Relaxed structures from a DFT study of Ru substituting for Si at the (211) twin boundary in C11b WSi2

They can include metastable forms and reference structures, such as a clean host or a free molecule. Learned potentials proposed many of the starting structures, and made any amorphous part.

A slab (RuSi107W54), relaxed in r2SCAN with the first 27 atoms held:
162
Lattice="9.3358 3.9674 0 -2.8725 7.9348 0 0 0 38.05" pbc="T T F"
Si 0.029 4.459 16.328
Si 7.211 4.459 16.328
Si 2.183 8.426 16.328
W 5.057 3.091 16.752
W 0.03 7.058 16.752
W 7.212 7.058 16.752
Si 2.868 1.698 17.099
Si 5.023 5.665 17.099
Si 7.177 9.633 17.099
W 0.805 2.892 18.322
Si 3.208 4.113 18.301
Si 0.98 5.388 18.327
Si 8.161 5.387 18.327
W 2.959 6.859 18.322
Si -1.819 8.081 18.301
Si 5.363 8.081 18.301
Si 3.134 9.355 18.327
W 5.113 10.826 18.322
Si 2.838 1.694 19.545
Si 4.993 5.662 19.545
Si 7.147 9.629 19.545
W 5.024 3.082 19.888
W -0.003 7.05 19.888
W 7.179 7.05 19.888
Si 0.002 4.45 20.311
Si 7.183 4.449 20.311
Si 2.156 8.417 20.311
Si 1.235 6.331 6.495
Si 8.416 6.331 6.495
Si 3.389 10.299 6.495
W -0.725 4.818 7.058
W 6.456 4.818 7.058
W 1.429 8.785 7.058
Si 4.274 3.493 7.413
Si -0.753 7.46 7.413
Si 6.428 7.46 7.413
Si 2.178 2.004 7.846
Si 4.332 5.971 7.846
Si 6.487 9.939 7.846
W 0.004 0.659 8.361
W 2.158 4.626 8.361
W 4.313 8.593 8.361
Si 0.028 3.201 8.73
Si 7.209 3.201 8.73
Si 2.182 7.169 8.73
Si 0.004 5.775 9.274
Si 7.186 5.775 9.274
Si 2.159 9.742 9.274
W 5.041 4.363 9.784
W 0.014 8.331 9.784
W 7.196 8.331 9.784
Si 2.884 2.959 10.198
Si -2.143 6.926 10.198
Si 5.039 6.926 10.198
Si 0.731 1.536 10.644
Si 2.885 5.503 10.644
Si 5.04 9.471 10.645
W 0.737 4.106 11.154
W 7.918 4.105 11.154
W 2.892 8.073 11.154
Si 5.769 2.703 11.622
Si 0.742 6.671 11.621
Si 7.923 6.671 11.621
Si -1.421 5.252 12.089
Si 5.761 5.252 12.089
Si 0.734 9.22 12.089
W 3.608 3.848 12.567
W -1.419 7.815 12.567
W 5.763 7.815 12.567
Si 1.462 2.45 13.047
Si 3.616 6.417 13.047
Si 5.771 10.384 13.047
Si 1.448 4.994 13.471
Si 8.629 4.995 13.471
Si 3.602 8.962 13.471
W -0.699 3.581 13.981
W 6.483 3.581 13.981
W 1.456 7.549 13.981
Si 4.332 2.185 14.457
Si -0.695 6.153 14.457
Si 6.487 6.153 14.457
Si 4.301 4.722 14.888
Si -0.726 8.69 14.888
Si 6.455 8.69 14.889
W 2.158 3.325 15.371
W 4.312 7.293 15.372
W 6.467 11.26 15.371
Si 0.05 1.916 15.87
Si 2.204 5.883 15.87
Si 4.358 9.851 15.87
Si 0.023 1.909 20.768
Si 2.178 5.876 20.769
Si 4.331 9.843 20.77
W 2.13 3.316 21.28
W 4.283 7.283 21.281
W 6.439 11.251 21.281
Si -0.756 8.679 21.749
Si 6.425 8.679 21.75
Si 4.271 4.712 21.75
Si 4.302 2.177 22.184
Si -0.724 6.142 22.183
Si 6.457 6.142 22.184
W -0.732 3.57 22.659
W 6.448 3.571 22.659
W 1.422 7.538 22.658
Si 1.416 4.988 23.167
Si 8.597 4.987 23.166
Si 3.568 8.954 23.17
Si 1.432 2.442 23.587
Si 3.585 6.409 23.59
Si 5.739 10.376 23.588
W 3.579 3.842 24.09
W -1.445 7.806 24.089
W 5.734 7.806 24.087
Si -1.45 5.236 24.555
Si 5.727 5.238 24.564
Si 0.705 9.208 24.554
Si 5.73 2.699 25.028
Si 0.711 6.665 25.028
Si 7.885 6.663 25.026
W 0.706 4.095 25.482
W 7.884 4.097 25.478
W 2.854 8.066 25.482
Si 0.708 1.531 25.958
Si 2.854 5.502 25.978
Si 5.011 9.467 25.959
Si 2.863 2.953 26.434
Si -2.169 6.911 26.426
Si 5.008 6.916 26.432
W 5.007 4.352 26.904
W -0.005 8.325 26.888
W 7.161 8.313 26.892
Si 7.16 5.747 27.404
Si -0.016 5.754 27.399
Si 2.138 9.719 27.391
Si -0.023 3.195 27.848
Si 7.164 3.208 27.857
Si 2.124 7.16 27.905
W -0.009 0.642 28.269
W 2.121 4.635 28.302
W 4.288 8.583 28.268
Si 2.141 2.068 28.782
Si 4.276 6.035 28.783
Si 6.429 9.981 28.781
Si -0.723 7.415 29.249
Si 4.329 3.444 29.349
Si 6.458 7.406 29.298
W -0.744 4.872 29.66
W 6.448 4.871 29.692
W 1.407 8.828 29.708
Si -0.727 2.232 30.229
Si 3.599 10.186 30.228
Si 1.321 3.699 30.638
Si 8.608 3.712 30.645
Ru 1.239 6.304 30.611
Si 3.496 7.721 30.685
W 1.437 1.079 30.985
W 3.428 5.138 30.958
W 5.73 9.024 30.988
Si -1.495 6.506 31.529
Si 5.539 6.54 31.506
Si 3.37 2.642 31.568

A slab (RuSi107W54), relaxed in r2SCAN with the first 27 atoms held:
162
Lattice="9.3358 3.9674 0 -2.8725 7.9348 0 0 0 38.05" pbc="T T F"
Si 0.029 4.459 16.328
Si 7.211 4.459 16.328
Si 2.183 8.426 16.328
W 5.057 3.091 16.752
W 0.03 7.058 16.752
W 7.212 7.058 16.752
Si 2.868 1.698 17.099
Si 5.023 5.665 17.099
Si 7.177 9.633 17.099
W 0.805 2.892 18.322
Si 3.208 4.113 18.301
Si 0.98 5.388 18.327
Si 8.161 5.387 18.327
W 2.959 6.859 18.322
Si -1.819 8.081 18.301
Si 5.363 8.081 18.301
Si 3.134 9.355 18.327
W 5.113 10.826 18.322
Si 2.838 1.694 19.545
Si 4.993 5.662 19.545
Si 7.147 9.629 19.545
W 5.024 3.082 19.888
W -0.003 7.05 19.888
W 7.179 7.05 19.888
Si 0.002 4.45 20.311
Si 7.183 4.449 20.311
Si 2.156 8.417 20.311
Si 8.402 6.364 6.472
Si 3.353 10.291 6.49
Si 1.292 6.29 6.638
W 6.452 4.824 7.07
W -0.734 4.864 7.06
Ru -0.849 7.515 7.12
W 1.384 8.771 7.093
Si 4.278 3.493 7.42
Si 6.419 7.473 7.416
Si 2.14 2.032 7.804
Si 4.341 5.988 7.85
Si 6.465 9.964 7.802
W 0.021 0.65 8.332
W 2.168 4.618 8.357
W 4.32 8.603 8.384
Si 0.021 3.205 8.736
Si 7.204 3.204 8.739
Si 2.217 7.176 8.768
Si -0.027 5.808 9.237
Si 7.18 5.772 9.287
Si 2.171 9.76 9.282
W 0 8.319 9.732
W 5.03 4.365 9.793
W 7.199 8.328 9.789
Si 2.88 2.947 10.207
Si -2.147 6.925 10.186
Si 5.039 6.93 10.203
Si 0.724 1.538 10.652
Si 2.88 5.502 10.656
Si 5.041 9.478 10.656
W 0.738 4.107 11.145
W 7.913 4.108 11.161
W 2.883 8.075 11.16
Si 5.766 2.706 11.628
Si 0.733 6.679 11.605
Si 7.923 6.675 11.621
Si -1.421 5.254 12.087
Si 5.759 5.254 12.097
Si 0.739 9.219 12.098
W 3.604 3.848 12.566
W -1.415 7.822 12.553
W 5.76 7.819 12.567
Si 1.46 2.454 13.046
Si 3.613 6.419 13.05
Si 5.77 10.385 13.052
Si 1.445 4.998 13.469
Si 8.628 4.996 13.473
Si 3.603 8.963 13.476
W -0.699 3.584 13.978
W 6.481 3.583 13.983
W 1.452 7.549 13.978
Si 4.331 2.186 14.46
Si -0.694 6.154 14.457
Si 6.487 6.154 14.459
Si 4.3 4.723 14.891
Si -0.727 8.69 14.888
Si 6.456 8.69 14.89
W 2.157 3.325 15.37
W 4.312 7.293 15.371
W 6.469 11.261 15.368
Si 0.05 1.917 15.872
Si 2.203 5.883 15.872
Si 4.359 9.852 15.874
Si 0.021 1.909 20.77
Si 2.176 5.877 20.77
Si 4.33 9.844 20.771
W 2.128 3.316 21.281
W 4.282 7.284 21.281
W 6.437 11.251 21.28
Si 4.269 4.712 21.75
Si -0.758 8.68 21.75
Si 6.423 8.68 21.75
Si 4.3 2.175 22.184
Si -0.727 6.143 22.184
Si 6.454 6.143 22.184
W -0.735 3.571 22.657
W 6.446 3.571 22.657
W 1.419 7.539 22.658
Si 1.412 4.989 23.167
Si 8.593 4.989 23.167
Si 3.566 8.956 23.167
Si 1.428 2.443 23.589
Si 3.582 6.41 23.589
Si 5.736 10.378 23.589
W 3.576 3.841 24.088
W -1.451 7.808 24.088
W 5.731 7.808 24.088
Si -1.456 5.239 24.561
Si 5.726 5.239 24.561
Si 0.699 9.206 24.561
Si 5.726 2.699 25.028
Si 0.699 6.666 25.028
Si 7.881 6.666 25.028
W 0.696 4.1 25.479
W 7.878 4.1 25.479
W 2.851 8.067 25.479
Si 0.7 1.536 25.962
Si 2.855 5.503 25.962
Si 5.009 9.47 25.962
Si 2.857 2.952 26.434
Si -2.17 6.92 26.434
Si 5.011 6.92 26.434
W 5.009 4.355 26.9
W -0.018 8.322 26.9
W 7.163 8.323 26.9
Si -0.027 5.753 27.41
Si 7.154 5.753 27.41
Si 2.128 9.721 27.41
Si -0.027 3.211 27.858
Si 7.154 3.211 27.858
Si 2.127 7.178 27.858
W -0.026 0.647 28.268
W 2.128 4.614 28.268
W 4.283 8.582 28.268
Si 2.119 2.058 28.782
Si 4.273 6.026 28.782
Si 6.428 9.993 28.782
Si 4.297 3.453 29.322
Si -0.73 7.42 29.322
Si 6.452 7.42 29.322
W -0.754 4.878 29.693
W 6.427 4.878 29.693
W 1.4 8.845 29.693
Si -0.735 2.255 30.209
Si 1.419 6.222 30.209
Si 3.573 10.19 30.209
Si 1.361 3.743 30.64
Si 8.542 3.743 30.64
Si 3.515 7.711 30.64
W 1.388 1.101 30.996
W 3.542 5.068 30.996
W 5.697 9.036 30.996
Si 3.349 2.614 31.559
Si -1.678 6.581 31.559
Si 5.503 6.581 31.559

A slab (RuSi107W54), relaxed in r2SCAN with the first 27 atoms held:
162
Lattice="9.3358 3.9674 0 -2.8725 7.9348 0 0 0 38.05" pbc="T T F"
Si 0.029 4.459 16.328
Si 7.211 4.459 16.328
Si 2.183 8.426 16.328
W 5.057 3.091 16.752
W 0.03 7.058 16.752
W 7.212 7.058 16.752
Si 2.868 1.698 17.099
Si 5.023 5.665 17.099
Si 7.177 9.633 17.099
W 0.805 2.892 18.322
Si 3.208 4.113 18.301
Si 0.98 5.388 18.327
Si 8.161 5.387 18.327
W 2.959 6.859 18.322
Si -1.819 8.081 18.301
Si 5.363 8.081 18.301
Si 3.134 9.355 18.327
W 5.113 10.826 18.322
Si 2.838 1.694 19.545
Si 4.993 5.662 19.545
Si 7.147 9.629 19.545
W 5.024 3.082 19.888
W -0.003 7.05 19.888
W 7.179 7.05 19.888
Si 0.002 4.45 20.311
Si 7.183 4.449 20.311
Si 2.156 8.417 20.311
Si 1.235 6.332 6.494
Si 8.416 6.332 6.494
Si 3.389 10.299 6.494
W -0.725 4.819 7.056
W 6.456 4.819 7.056
W 1.429 8.786 7.056
Si 4.274 3.494 7.413
Si -0.753 7.461 7.413
Si 6.428 7.461 7.413
Si 2.178 2.005 7.845
Si 4.332 5.972 7.845
Si 6.487 9.94 7.845
W 0.004 0.659 8.36
W 2.158 4.627 8.36
W 4.313 8.594 8.36
Si 0.028 3.202 8.729
Si 7.209 3.202 8.729
Si 2.182 7.169 8.729
Si 0.004 5.775 9.273
Si 7.186 5.775 9.273
Si 2.159 9.743 9.273
W 5.041 4.364 9.784
W 0.014 8.331 9.784
W 7.196 8.331 9.784
Si 2.884 2.959 10.197
Si -2.143 6.927 10.197
Si 5.039 6.927 10.197
Si 0.731 1.537 10.644
Si 2.885 5.504 10.644
Si 5.04 9.471 10.644
W 0.737 4.106 11.154
W 7.918 4.106 11.154
W 2.891 8.073 11.154
Si 5.769 2.704 11.621
Si 0.742 6.671 11.621
Si 7.923 6.671 11.621
Si -1.421 5.253 12.089
Si 5.761 5.253 12.089
Si 0.734 9.22 12.089
W 3.608 3.848 12.566
W -1.419 7.816 12.566
W 5.763 7.816 12.566
Si 1.462 2.45 13.046
Si 3.616 6.417 13.046
Si 5.771 10.385 13.046
Si 1.448 4.995 13.47
Si 8.629 4.995 13.47
Si 3.602 8.962 13.47
W -0.699 3.581 13.981
W 6.483 3.581 13.981
W 1.456 7.549 13.981
Si 4.332 2.186 14.457
Si -0.695 6.153 14.457
Si 6.487 6.153 14.457
Si 4.301 4.722 14.888
Si -0.726 8.69 14.888
Si 6.455 8.69 14.888
W 2.158 3.325 15.371
W 4.312 7.293 15.372
W 6.467 11.26 15.371
Si 0.05 1.916 15.87
Si 2.204 5.883 15.87
Si 4.358 9.851 15.87
Si 0.022 1.908 20.769
Si 2.176 5.875 20.768
Si 4.331 9.843 20.768
W 2.128 3.315 21.282
W 4.283 7.284 21.281
W 6.438 11.25 21.282
Si 4.269 4.711 21.748
Si 6.424 8.679 21.749
Si -0.758 8.679 21.752
Si 4.301 2.174 22.183
Si -0.726 6.142 22.184
Si 6.456 6.142 22.182
W -0.735 3.569 22.66
W 6.449 3.571 22.659
W 1.419 7.536 22.66
Si 1.412 4.984 23.166
Si 8.596 4.985 23.168
Si 3.567 8.954 23.165
Si 1.427 2.441 23.592
Si 3.584 6.408 23.586
Si 5.739 10.377 23.589
W 3.577 3.838 24.086
W -1.447 7.807 24.089
W 5.731 7.808 24.087
Si -1.455 5.238 24.561
Si 5.729 5.237 24.557
Si 0.7 9.201 24.557
Si 5.731 2.697 25.024
Si 0.7 6.662 25.029
Si 7.884 6.661 25.02
W 0.699 4.092 25.489
W 7.882 4.1 25.488
W 2.85 8.067 25.475
Si 0.702 1.526 25.974
Si 2.858 5.501 25.955
Si 5.011 9.468 25.958
Si 2.864 2.948 26.427
Si 5.01 6.919 26.428
Si -2.158 6.913 26.454
W 5.009 4.352 26.888
W -0.016 8.31 26.912
W 7.157 8.313 26.889
Si -0.026 5.753 27.42
Si 7.145 5.752 27.392
Si 2.134 9.724 27.401
Si 2.127 7.168 27.846
Si -0.033 3.21 27.863
Si 7.155 3.206 27.858
W -0.019 0.635 28.297
W 2.151 4.599 28.269
W 4.278 8.582 28.271
Si 2.139 2.052 28.769
Si 4.288 6.025 28.769
Si 6.421 9.988 28.773
Si 4.328 3.457 29.339
Si 6.447 7.411 29.305
Ru -0.709 7.345 29.519
W -0.749 4.874 29.709
W 6.439 4.888 29.668
W 1.437 8.857 29.689
Si -0.755 2.272 30.228
Si 1.49 6.24 30.176
Si 3.58 10.198 30.244
Si 3.55 7.719 30.641
Si 1.381 3.766 30.652
Si 8.485 3.783 30.674
W 1.386 1.129 31.006
W 3.555 5.078 31
W 5.717 9.028 30.997
Si 5.536 6.559 31.526
Si 3.341 2.645 31.617
Si -1.836 6.663 31.736

A slab (RuSi107W54), relaxed in r2SCAN with the first 27 atoms held:
162
Lattice="9.3358 3.9674 0 -2.8725 7.9348 0 0 0 38.05" pbc="T T F"
Si 0.029 4.459 16.328
Si 7.211 4.459 16.328
Si 2.183 8.426 16.328
W 5.057 3.091 16.752
W 0.03 7.058 16.752
W 7.212 7.058 16.752
Si 2.868 1.698 17.099
Si 5.023 5.665 17.099
Si 7.177 9.633 17.099
W 0.805 2.892 18.322
Si 3.208 4.113 18.301
Si 0.98 5.388 18.327
Si 8.161 5.387 18.327
W 2.959 6.859 18.322
Si -1.819 8.081 18.301
Si 5.363 8.081 18.301
Si 3.134 9.355 18.327
W 5.113 10.826 18.322
Si 2.838 1.694 19.545
Si 4.993 5.662 19.545
Si 7.147 9.629 19.545
W 5.024 3.082 19.888
W -0.003 7.05 19.888
W 7.179 7.05 19.888
Si 0.002 4.45 20.311
Si 7.183 4.449 20.311
Si 2.156 8.417 20.311
Si 1.236 6.332 6.493
Si 8.417 6.332 6.493
Si 3.39 10.3 6.493
W -0.724 4.819 7.056
W 6.457 4.819 7.056
W 1.43 8.787 7.056
Si 4.274 3.494 7.412
Si -0.753 7.462 7.412
Si 6.429 7.462 7.412
Si 2.179 2.005 7.845
Si 4.333 5.972 7.845
Si 6.487 9.94 7.845
W 0.005 0.66 8.36
W 2.159 4.627 8.36
W 4.314 8.594 8.36
Si 0.029 3.202 8.729
Si 7.21 3.202 8.729
Si 2.183 7.17 8.729
Si 0.005 5.776 9.273
Si 7.186 5.776 9.273
Si 2.16 9.743 9.273
W 5.042 4.364 9.783
W 0.015 8.332 9.783
W 7.196 8.332 9.783
Si 2.885 2.96 10.197
Si -2.142 6.927 10.197
Si 5.039 6.927 10.197
Si 0.732 1.537 10.644
Si 2.886 5.504 10.644
Si 5.04 9.472 10.644
W 0.738 4.106 11.154
W 7.919 4.106 11.154
W 2.892 8.074 11.154
Si 5.769 2.704 11.621
Si 0.742 6.672 11.621
Si 7.923 6.672 11.621
Si -1.42 5.253 12.089
Si 5.761 5.253 12.089
Si 0.734 9.22 12.089
W 3.609 3.849 12.566
W -1.418 7.816 12.566
W 5.763 7.816 12.566
Si 1.462 2.45 13.046
Si 3.617 6.418 13.046
Si 5.771 10.385 13.046
Si 1.448 4.995 13.47
Si 8.629 4.995 13.47
Si 3.602 8.962 13.47
W -0.698 3.582 13.981
W 6.483 3.582 13.981
W 1.456 7.549 13.981
Si 4.333 2.186 14.457
Si -0.694 6.153 14.457
Si 6.487 6.153 14.457
Si 4.301 4.723 14.888
Si -0.726 8.69 14.888
Si 6.456 8.69 14.888
W 2.158 3.325 15.371
W 4.313 7.293 15.372
W 6.467 11.26 15.372
Si 0.05 1.916 15.87
Si 2.204 5.883 15.87
Si 4.358 9.851 15.87
Si 0.022 1.91 20.77
Si 2.177 5.876 20.769
Si 4.332 9.844 20.768
W 2.129 3.316 21.283
W 4.284 7.284 21.282
W 6.438 11.252 21.283
Si 4.27 4.712 21.749
Si -0.757 8.679 21.75
Si 6.426 8.68 21.751
Si 4.302 2.175 22.183
Si -0.726 6.143 22.184
Si 6.457 6.145 22.183
W -0.733 3.572 22.662
W 6.449 3.572 22.659
W 1.422 7.539 22.659
Si 1.415 4.988 23.168
Si 8.595 4.989 23.17
Si 3.571 8.956 23.163
Si 1.431 2.443 23.588
Si 3.586 6.411 23.587
Si 5.74 10.38 23.592
W 3.584 3.84 24.09
W -1.448 7.809 24.091
W 5.735 7.811 24.091
Si -1.454 5.239 24.566
Si 5.733 5.24 24.551
Si 0.704 9.204 24.556
Si 5.734 2.697 25.022
Si 0.704 6.666 25.024
Si 7.884 6.667 25.033
W 0.7 4.102 25.485
W 7.879 4.1 25.486
W 2.863 8.062 25.482
Si 0.7 1.534 25.962
Si 2.861 5.502 25.96
Si 5.015 9.475 25.97
Si 2.854 2.943 26.42
Si -2.169 6.924 26.437
Si 5.022 6.924 26.428
W 5.021 4.354 26.907
W -0.015 8.323 26.891
W 7.162 8.321 26.912
Si 7.154 5.747 27.42
Si -0.033 5.761 27.403
Si 2.151 9.706 27.389
Si -0.024 3.213 27.862
Si 7.152 3.212 27.893
Si 2.124 7.181 27.855
W -0.035 0.652 28.276
W 2.135 4.609 28.264
W 4.296 8.588 28.29
Si 2.1 2.058 28.798
Si 4.287 6.044 28.763
Si 6.455 9.995 28.788
Si 4.209 3.438 29.146
Si -0.713 7.431 29.322
Si 6.487 7.403 29.347
W -0.738 4.886 29.687
W 1.385 8.854 29.67
W 6.416 4.853 29.774
Si -0.716 2.283 30.223
Si 1.4 6.236 30.218
Si 3.78 10.197 30.305
Si 1.385 3.747 30.691
Si 8.636 3.757 30.661
Si 3.531 7.721 30.665
W 3.604 5.101 30.93
W 1.405 1.142 30.993
W 5.803 9.029 31.029
Ru 4.713 2.845 31.349
Si -1.561 6.596 31.562
Si 5.46 6.604 31.679
